Calculated properties

According to DFT (PBEsol), a B dopant on a Zr site (B_Zr) in monoclinic zirconia in #14 (-1 charge state, B relaxes to an interstitial-like position next to the vacated site) has an interatomic distance between B and the closest of the zirconium atoms neighboring it or its unrelaxed position of 2.55 Å, a stretching constant k(B–Zr) for the nearest Zr among atoms neighboring B or its starting site of 7.2 eV/Å², a distance r(B–O) to the 4th nearest O (counting atoms neighbouring B or its site before relaxation) of 2.60 Å, a B–O stretching force constant for the 4th nearest O among the neighbors of B and of its initial site of -0.9 eV/Å², a distance r(B–O) to the 5th nearest O (counting atoms neighbouring B or its site before relaxation) of 3.13 Å and a B–O stretching force constant for the 5th nearest O among the neighbors of B and of its initial site of -0.8 eV/Å².